Computed values

Cs₂SiCl₂F₄ (I4/mmm) by DFT-PBEsol -> reciprocal of the direction-averaged inverse hole effective mass 2.025 mₑ
α-quartz-type gallium arsenate (P3₁21) by DFT-r2SCAN (remark: doubtful) -> reciprocal of the direction-averaged inverse hole effective mass 3.586 mₑ